Calculated properties

formula & space group & case & theory & remark & result \\
\hline
freestanding (100)-oriented Hf$_{0.5}$Zr$_{0.5}$O$_2$ thin film 6 cation layers thick, cut from the ferroelectric orthorhombic Pca2_1 phase & - & polar axis c, Hf and Zr in alternate planes, 1×2 cell, bare, doped with 2 Sm for Hf and 1 O vacancy per 51 Å² cell, dopants in the outermost cation layer at the face with the lower vacuum level before doping & PBEsol on r2SCAN+rVV10 geometries & not checked against measurements; the doped film is only metastable & E$_{sol}$, Sm from bixbyite Sm$_2$O$_3$, monoclinic HfO$_2$ given off -0.049 eV per Sm; dopant-induced change in the vacuum energy difference across the slab (surface with higher E$_{vac}$ before doping minus the opposite surface) 1.29 eV \\
(111) face of bare nickel & - & ordered monolayer of the alkyne C12H5F17 (R-C≡CH → RCC* + ½ H2, R = 1H,1H,2H,2H-perfluorodecyl), 2.75 molecules per nm², 1 per cell & rev-vdW-DF2 & not checked against measurements; uncertain by about 0.2 μB & adsorbate-induced shift in the spin moment of the FM slab -1.4 μB per molecule \\
CHCHCHCHCHCH on Rh(100) & - & - & rev-vdW-DF2 & this method missed its lab check & E$_f$ (vs. CH$_4$(g), H$_2$(g)) 4.24 eV \\
clean (111) surface of iridium & - & band of the bend of CH bonded to two C and Ir (the 3rd highest in wavenumber of 6 such; one mode per cell) at the reacting site after the step Pt(MeCp)Me3 → Pt(MeCp)Me2* + Me*, 1.0 nm² cell & r2SCAN+rVV10 & other bonds also changed, which the equation doesn't show; the product may have lower forms & weight of the assigned motion in the band 54 % \\
decomposition of adsorbed Ru(C2H4)Cl3 to adsorbed RuCl3 and adsorbed C2H4 on Al/Ru-terminated RuAl(110) & - & - & rev-vdW-DF2 & this method missed its lab check & barrier height from the adsorbed reactant to the transition state 0.16 eV \\
thermal ALD of RhAl on Al/Rh-terminated RhAl(110) from [RhCl(PF3)2]2, then Al(CH3)3 & - & doses: 10 Pa for 2 s then 100 Pa for 10 s, with 5 s purges & a mean-field microkinetic model on RPBE//rev-vdW-DF2 (worse than guessing on published processes) & this model missed its lab check; growth from the precursor alone may be false; saturation is unsure, as dense layers rebuild the surface; self-limited growth, off the film's composition, with solid C favoured; the cycles swing, perhaps falsely, and their mean is taken & net Al loading per cycle at T = 400 °C 0.93 atoms/nm²; net Rh loading per cycle at T = 400 °C 2.1 atoms/nm² \\
substitutional nitrogen (N_O) with additional hydrogen near the a-HfO$_2$/a-InGa$_3$Zn$_2$O$_8$ heterointerface & - & 2.3 Å into the amorphous InGa3Zn2O8 from interface 1 & DFT-r2SCAN & one site in one model; a metastable level in HSE06; the glass itself may hold the carrier; the same calculation in HSE06 missed its lab check & E(+2/+1) − E$_V$, with E$_V$ of amorphous InGa$_3$Zn$_2$O$_8$ 1.08 eV; E(+1/0) − E$_V$, with E$_V$ of amorphous InGa$_3$Zn$_2$O$_8$ 0.32 eV \\
zinc-blende GaAs & F-43m & S on As's site next to interstitial H, charge +1, spin 1/2, about C3v symmetry, nucleus: As with 4 Ga at 2.42 to 2.45 Å, 4.57 Å from the atom with the most spin, mean of 3 alike & DD-PBE0 on HSE06 geometries & this charge is never the stable one; the isotropic part lacks core polarization & A$_{iso}$(⁷⁵As) 19.0 MHz; ⁷⁵As anisotropic HFCC (A∥ − A$_{iso}$)/2 14.3 MHz \\
bare hexagonal La$_2$O$_3$(0001) & - & ordered monolayer of the thiol C18H38S (R-SH → RS* + H*, R = octadecyl, H* on a surface anion), 2.99 molecules per nm², 2 per cell & rev-vdW-DF2 & not checked against measurements; includes a rearrangement of the surface & ΔE$_{rxn}$ per molecule (vs uncoated surface + gas, negative if favourable) -2.51 eV; reaction energy per unit area relative to the uncoated surface and gas-phase molecules (negative = favorable) -7.5 eV/nm² \\
tetragonal SrTiO3 & I4/mcm & vacancy of Sr, net spin 1 μB at charge -1 and 0 μB at charge -2 & DFT-HSE06 & one charge is never the lowest (negative U); depends on the cell's size; may include a distortion of the host itself; from an extrapolated curve; such values missed their lab check & structural relaxation energy of the q = -1 state from the atomic positions of the q = -2 state 1.11 eV; Huang–Rhys factor on the q = -1 potential energy surface, starting from the q = -2 structure 46 \\
decomposition of Si$_2$H$_6$* to SiH$_3$SiH$_2$* + H* over silicon-terminated tetragonal MoSi$_2$(112) with preadsorbed iodine (5.6 atoms/nm²) & - & 1.24 nm² cell & optB88-vdW//rev-vdW-DF2 & the same calculation in rev-vdW-DF2 missed its lab check on clean surfaces' barriers; the barrier may be far too high, as the path may not begin at the reactant's lowest pose; the surface itself rearranges; the layer rearranges into a higher form than its reference, and a lower one may exist; the search may have missed a lower arrangement of the layer & energy of the activated complex relative to the reactant in the gas phase 0.49 eV; difference in gas-referenced transition-state energy between the covered and clean surfaces (covered − clean) 0.46 eV \\
GaN(0001) at an Cl coverage of 3/4 relative to the outermost Ga atoms & - & one impact of a neutral 35 eV Ar atom, incident along the normal, aimed at a point 0.1 Å from the highest atom, which is Cl, on a line that passes 0.13 Å from Cl 2.1 Å above the top and 0.40 Å from Ga at the top, slab at 0 K, depths below the host's highest atom, negative above it & r2SCAN molecular dynamics & one trajectory, not a mean & potential energy gain after 1 fs -0.02 eV; potential energy gain after 6 fs 0.07 eV; potential energy gain after 11 fs 1.13 eV; potential energy gain after 16.3 fs 7.68 eV; potential energy gain after 21.5 fs 18.65 eV; potential energy gain after 26.1 fs 16.96 eV \\
gas-phase ion-pair formation e⁻ + ScCp2Br → ScCp2⁺ + Br⁻ + e⁻ & - & - & r2SCAN-D4//ωB97X-D3(BJ) & not checked against measurements & thermodynamic energy threshold E$_{thr}$ at 0 K 6.28 eV \\
interstitially incorporated Ca in amorphous La$_2$Si$_2$O$_7$ & - & Fermi level at mid-gap & DFT-r2SCAN & not checked against measurements; a learned potential made the glass & stable charge state q 2 e \\
CH$_3$Br* → CH$_3$* + Br* on the Si-terminated Mo$_5$Si$_3$(110) surface & - & - & RPBE//rev-vdW-DF2 & not checked against measurements & surface reaction energy ΔE, each adsorbate in its own cell -1.68 eV \\
monoclinic HfO$_2$ & P2$_1$/c, no. 14 & $\mathrm{Sr_{Hf}}$-$\mathrm{Ti_{Hf}}$ associate, charge -2, atom: Ti with 6 O at 1.77 to 2.19 Å, part of the defect & r2SCAN ΔSCF & such values missed their lab check, which had only other elements & Ti 2p core-level shift with respect to Ti_Hf in the 0 charge state -0.62 eV; initial-state contribution to the Ti 2p core-level shift relative to substitutional Ti on the Hf site in charge state 0 -0.87 eV; final-state contribution to the Ti 2p core-level shift relative to Ti on the Hf site in charge state 0 0.25 eV \\
Nb2N & P-31m & Hf on Nb's site & RPBE on r2SCAN geometries & not checked against measurements & dissolution energy of Hf with elemental bulk Hf and Nb as reference states -0.52 eV \\
GaInO$_4$Zn & P2/m, no. 10 & $\mathrm{W_{In}}$-$\mathrm{O_{i}}$ associate, with its cations ordered, on the In site with 6 O neighbours at a mean 2.19 Å, net spin 1 μB at charge +2 and 0 μB at charge +1, in a metastable form at charge +1 & HISS + one-dimensional multiphonon theory with HSE06 coupling & one charge is never the lowest (negative U); other routes probably dominate; such values missed their lab check badly, and real capture can be far faster & direct multiphonon electron capture cross-section at 300 K, charge state +2 4.1e-17 cm² \\
Ni(PF$_3$)$_4$(gas) + Si$_2$Cl$_6$(gas) + 3 H$_2$(gas) → NiSi$_2$(solid) + 4 PF$_3$(gas) + 6 HCl(gas) & - & - & optB88-vdW//rev-vdW-DF2 & this method missed its lab check, putting depositions too far uphill & Gibbs free energy change at 400 °C for gaseous reactants and products each at 1 bar 0.13 eV \\
a-C:H (36 at.% H, C$_{96}$H$_{54}$) & - & reaction C=C + HCl → C(Cl)-CH of one molecule with one C=C bond, at one 1.32 Å bond picked as typical, with the attacked C bonded to 3 C, and the double bond's other C to 1 H and 2 C at angles of 117° and 122° to the bond & r2SCAN on r2SCAN+rVV10 geometries & not checked against measurements; the glass is a bond-switching model & energy of the pre-reaction complex relative to the gas-phase molecule and the bare glass 1.37 eV \\
bare a-Al$_2$O$_3$ & - & surface Al atom (bonded to 3 O, and to N of the adsorbate; 0.1 Å below the adsorbate-free surface's top heavy atom) beside intact adsorbed SiMe3(NMe2), coverage 0.90 per nm² & PBEsol ΔSCF on r2SCAN+rVV10 geometries & its lab check passed, but had no case like this; one small patch, and a learned potential made the glass; at best metastable, as a reacted form is lower & Al 2p3/2 chemical shift referenced to the substrate's own Al 2p3/2 line -0.91 eV \\
amorphous Ga2O3 & - & O atom (bonded to 3 Ga; 2.32 Å from the defect) at an O vacancy (charge +2; the missing O was bonded to 4 Ga; nearest metals Ga at 2.0 Å, Ga at 2.1 Å, Ga at 2.5 Å, Ga at 2.7 Å and Ga at 3.1 Å) & HSE06 on r2SCAN geometries & such values missed their lab check; a learned potential made the glass & ¹⁷O quadrupole coupling constant (C_Q) 3.71 MHz \\
monolayer GeTe in the SnS structure & - & uniform polarization reversal at fixed lattice, at the transition state & r2SCAN+rVV10 & not checked against measurements & minimum bond length d(Ge–Te) for Ge in 5-fold coordination 2.69 angstrom; distance from 5-coordinate Ge to its farthest Te neighbor 3.23 angstrom \\
B1 MgO & - & $\mathrm{Ga_{Mg}}$-$\mathrm{Va_{Mg}}$ associate, charge +1, spin 1, about C2v symmetry, nucleus: Ga with 6 O at 1.97 to 2.10 Å, part of the defect, 3.57 Å from the atom with the most spin & PBEsol on HSE06 geometries & - & ⁶⁹Ga quadrupolar coupling constant C$_Q$ -6.91 MHz; net unpaired spin inside the atomic Voronoi polyhedron -0.001 electrons \\